The band of the scissor of NH2 bonded to Hf and Si (3 modes per cell) at the reacting site after the step N-H* + HfCl4 → N-HfCl3* + HCl on β-Si3N4(0001) with surface densities of 6.0 nm⁻² for NH2 and 6.0 nm⁻² for NH (1.5 nm² cell) was studied in rev-vdW-DF2 (remark: such values missed their lab check in r2SCAN+rVV10; the product may have lower forms), where its ω_harm (intensity-weighted mean) equals 1518 cm^-1. Within DFT (PBEsol), the band of the bend of OH bonded to Al and Hf (the higher in wavenumber of 2 such; one mode per cell) at the reacting site after the step O-H* + HfCl4 → O-HfCl3* + HCl on hydroxylated (1-102) face of α-Al2O3 with 4.1 singly coordinated and 4.1 multiply coordinated OH groups per nm² (1.2 nm² cell) (remark: such values missed their lab check in r2SCAN+rVV10; the product may have lower forms) is found to have a vibrational frequency in the harmonic approximation of 935 cm^-1. The band of the bend of SiH bonded to three Si (2 modes per cell) at the reacting site before the step Cl* + H* → HCl(g) (at two top atoms that face each other across a trough (Ge-Cl and Ge-H)) on (110)-oriented silicon with hydrogen surface termination outside the reaction site (1.3 nm² cell) was studied in DFT (PBEsol), where its ω_harm (intensity-weighted mean) equals 586 cm^-1. Within DFT (PBEsol), the Cl–H complex (Cl(S)–H(i)) in 2H-MoS2 (2H polytype, at the measured lattice, charge -1, Cs symmetry, local vibrational mode: the highest of 4, mainly a stretch of Mo-H) is found to have a harmonic wavenumber for a supercell of 72 lattice sites with single-k-point sampling of 1275 cm^-1. Within r2SCAN meta-GGA, Ag on Zn's site next to interstitial Li in wurtzite ZnO in P63mc (charge 0, Cs symmetry, local vibrational mode: the 5th highest of 6, mostly of atoms other than the defect's Li, in a phonon gap) (remark: its lab check passed, but had no case like this) is found to have a vibrational frequency in the harmonic approximation of 317 cm^-1 and a harmonic LVM frequency with one ¹⁶O located 1.83 Å from the defect Li replaced by ¹⁸O of 308 cm^-1. Within DFT (PBEsol), the band of the up-and-down vibration of H bonded to three Mo (mixed with the in-plane vibration of H bonded to three Mo; one mode per cell) at the reacting site after the step Et* → CH2=CH2* + H* (earlier: Et is adsorbed alone) on bare Mo(110) surface (1.1 nm² cell) (remark: such values missed their lab check in r2SCAN+rVV10; the product may have lower forms) is found to have a vibrational frequency in the harmonic approximation of 1166 cm^-1. The band of the Si-O stretch of OH bonded to Si (the lower in wavenumber of 2 such; 2 modes per cell) at the reacting site after the step O-Ru(C5H5)(CO)2* + H2O → O-Ru(OH)(CO)2* + CpH (earlier: RuCpEt(CO)2 binds at O-H and loses Et as C2H6) on SiO2(101) (α-cristobalite, 4.9 single silanols/nm²) (1.6 nm² cell) was studied in DFT (PBEsol) (remark: such values missed their lab check in r2SCAN+rVV10; the product may have lower forms), where its ω_harm (intensity-weighted mean) equals 906 cm^-1. Within DFT (PBEsol), the band of the O-H stretch of hydrogen-bonded OH bonded to two Hf (the lower in wavenumber of 2 such; one mode per cell) at the reacting site after the step O-H* + Si(nPr)Cl3 → O-Si(nPr)Cl2* + HCl on hydroxyl-terminated monoclinic HfO2(-111) with 2.3 terminal and 2.3 bridged OH per nm² (1.3 nm² cell) (remark: such values missed their lab check in r2SCAN+rVV10; the product may have lower forms) is found to have a vibrational frequency in the harmonic approximation of 2801 cm^-1. Si on Y's site next to Zr on Y's site in cubic Y2O3 in Ia-3 (charge -2, C1 symmetry, local vibrational mode: the only one found about its light atoms, mainly a stretch of O-Si) was studied in HSE06 at r²SCAN's lattice (remark: its lab check passed, but had no case like this), where its vibrational frequency in the harmonic approximation equals 675 cm^-1. C on Si's site next to P on Si's site in 4H-SiC in P63mc (4H polytype, charge -1, C1 symmetry, local vibrational mode: the only one found about its light atoms, mainly a stretch of C-P) was studied in RPBE at r²SCAN's lattice (remark: further local modes may be missing; may lie within the host's longitudinal optical band), where its vibrational frequency in the harmonic approximation equals 994 cm^-1. A loss peak (mostly the antisymmetric deformation of CH3 bonded to Al) in the infrared difference spectrum (after less before, reacting groups only, field normal to the surface, 20 cm-1 line width) of the step AlMe2* → AlMe* + Me* (earlier: AlMe3 monomer dissociates at its bond to Me) on adsorbate-free amorphous InGaZnO4 (1.2 nm² cell) was studied in r²SCAN+rVV10 (remark: such values missed their lab check in r2SCAN+rVV10; one small patch, and a learned potential made the glass; the product may have lower forms), where its vibrational frequency in the harmonic approximation equals 1442 cm^-1. Within DFT (PBEsol), the band of the rock of CH3 bonded to Pt (6 modes per cell) at the reacting site after the step Pt(MeCp)Me3 → C9H15Pt* + H* (Pt(MeCp)Me3 dissociates at a C-H bond of the ring's methyl) on bare Ru(0001) surface (1.0 nm² cell) (remark: such values missed their lab check in r2SCAN+rVV10; the product may have lower forms) is found to have an ω_harm (intensity-weighted mean) of 840 cm^-1. Within rev-vdW-DF2, the band of the antisymmetric Ga-N stretch of N bonded to three Ga and Si (the higher in wavenumber of 2 such; one mode per cell) at the reacting site after the step SiMe3(NMe2) → SiMe3* + NMe2* on adsorbate-free GaN(10-10) (1.0 nm² cell) (remark: the product may have lower forms) is found to have a vibrational frequency in the harmonic approximation of 574 cm^-1. Within RPBE at r²SCAN's lattice, the Si–Si complex (Si(Ga)–Si(Ga)) in zincblende GaP (charge +1, C2v symmetry, local vibrational mode: the highest of 6, shared by the defect's Si and Si) is found to have a harmonic wavenumber for a supercell of 64 lattice sites with single-k-point sampling of 444 cm^-1. Within DFT (PBEsol), the band of the Ge-H stretch of GeH bonded to three Ge (the lower in wavenumber of 2 such; 2 modes per cell) at the reacting site after the step Ge-H* + SiMe3(NMe2) → Ge-SiMe3* + HNMe2 on Ge(111) slab with a single H atom adsorbed on every top-layer atom (1.2 nm² cell) (remark: the product may have lower forms) is found to have an ω_harm (intensity-weighted mean) of 1962 cm^-1. Within DFT (PBEsol), the band of the rock of CH3 bonded to N (mixed with the rock of CH3 bonded to C; the lower in wavenumber of 2 such; 4 modes per cell) at the reacting site after the step N-H* + Hf(NEtMe)4 → N-Hf(NEtMe)3* + HNEtMe on AlN(10-10) passivated with one NH2 group on every outermost Al and one H atom on every outermost N (0.9 nm² cell) (remark: the product may have lower forms) is found to have an ω_harm (intensity-weighted mean) of 1075 cm^-1. Within rev-vdW-DF2, the band of the Ga-O stretch of O bonded to Ga and Si (mixed with the Si-O stretch of O bonded to Ga and Si; one mode per cell) at the reacting site after the step O-H* + SiMe3(NMe2) → O-SiMe3* + HNMe2 on GaAs(110), with one OH on each top Ga and one H on each top As (1.4 nm² cell) (remark: the product may have lower forms) is found to have a vibrational frequency in the harmonic approximation of 475 cm^-1. Within PBEsol at r²SCAN's lattice, Li on Mg's site next to interstitial H in MgO in Fm-3m (charge 0, Cs symmetry, local vibrational mode: the highest of 2, mainly a stretch of O-H) (remark: rough, as the stretch pulls hard on its neighbours) is found to have a vibrational frequency in the harmonic approximation of 3217 cm^-1. The band of the antisymmetric deformation of CH3 bonded to N (the higher in wavenumber of 2 such; 2 modes per cell) at the reacting site after the step SiMe3(NMe2) → SiMe3* + NMe2* on bare W(110) surface (1.1 nm² cell) was studied in r²SCAN+rVV10 (remark: such values missed their lab check in r2SCAN+rVV10; the product may have lower forms), where its ω_harm (intensity-weighted mean) equals 1475 cm^-1 and its harmonic wavenumber after deuteration (H → D) equals 1067 cm^-1. The P–Se complex (P(In)–Se(P)) in ZB InP (charge +1, C3v symmetry, local vibrational mode: the highest of 5, 2-fold degenerate) was studied in PBEsol at r²SCAN's lattice, where its harmonic wavenumber for a supercell of 64 lattice sites with single-k-point sampling equals 375 cm^-1. The Si–O complex (Si(Zr)–O(i)) in m-ZrO2 (charge +1, at a 3-fold site of O, C1 symmetry, local vibrational mode: the only one, mainly a stretch of O-O) was studied in r2SCAN meta-GGA (remark: its lab check passed, but had no case like this), where its vibrational frequency in the harmonic approximation equals 1068 cm^-1, its harmonic vibrational frequency with ¹⁸O substituted for ¹⁶O at the defect O atom equals 1039 cm^-1 and its harmonic wavenumber after ¹⁶O → ¹⁸O isotope substitution at an O site 1.35 Å from the defect O atom equals 1039 cm^-1.